Simulation summary

Crystal	Space group	Case	Method	Result	experiment
Mn3Sb	#63	-	r²SCAN	highest magnetic moment on any atom 4.16 Bohr magnetons; μ_0M_s 0.00 T; spin polarization ratio at the Fermi energy (absolute value) 0.00 %; energy of the lowest non-ferromagnetic order relative to the ferromagnetic state -126 meV per magnetic atom	-
ZnAl4	#87	spin-orbit: if heavy	phonons alone in r2SCAN, at 300 K	phonon contribution to the electrical resistivity at 300 K 3.06 μΩ cm; electron λ_mfp (300 K, r2SCAN, any SOC correction applied) 19.8 nm	-
Cr4C3N (110)	#42	spin-paired calculation	r²SCAN	E_surf 3.65 J m⁻²	-
FeGe2	I4/mcm	-	r²SCAN	calculated density 7.77 g/cm3; energy above the lowest-energy combination of other phases 130 meV/atom; atomisation energy per atom 4.05 eV per atom; total DOS at the Fermi energy 0.15 per eV per atom	density = 7.7 g/cm³ (tetragonal)
Pb4Zr3TiO12 (11-2)	#8	-	r²SCAN	E_surf 1.00 J m⁻²	-
ZrI2	#194	temperature: 600, bands: hse06, carriers: electrons, doping: 19	phonons at Γ and the response to a field (r2SCAN+D4)	static permittivity entered in the AMSET transport calculation 11.3; effective polar phonon frequency in energy units 28 meV	-
ZnIn2Te4	#82	-	HSE06	computed band gap Eg 1.73 eV	band gap = 1.4 eV (indirect, photoconductivity)
Tl3VO4	#44	-	r2SCAN+rVV10	ΔEf -1.69 eV per atom	-
ZnSiO3	#4	-	r²SCAN	hydrostatic charge constant (dh) 1.6 pC/N; minimum principal converse piezoelectric coefficient d with the field along the polar axis -4.9 pC/N; maximum shear piezoelectric coefficient 11.2 pC/N; largest squared coupling factor of the thickness-shear mode 7.8 %; figure of merit for sensing in a substrate-clamped film 10.1 GV/m	-
Sc2O2S	#194	temperature: 300, grain: 20	Boltzmann equation in the hybrid HSE06	average lattice thermal conductivity at 300 K from the Boltzmann transport equation (HSE06) 14.62 W/m·K; HSE06 Boltzmann-transport lattice thermal conductivity κl along the poorest-conducting direction at 300 K 11.21 W/m·K; lattice thermal conductivity anisotropy ratio κ_max/κ_min at 300 K (BTE, HSE06) 1.46; mode-averaged relative phonon linewidth ⟨Γ/ω⟩ (HSE06 + BTE, 300 K) 1.09 %; off-diagonal fraction κOD/κL at 300 K from phonon Boltzmann transport at the HSE06 level 1.95 %; average lattice thermal conductivity at 300 K for a grain size of 20 nm (HSE06) 7 W/m·K	-
Bi2O3	#61	-	PBEsol	G 21 GPa; elastic modulus 49 GPa	Bi2O3 (β (tetragonal)): Young's modulus = 90 GPa (490 nm film on fused quartz, (021) oriented, nanoindentation)
Ba3AgHgSb3	#174	-	r²SCAN	K0 35 GPa	-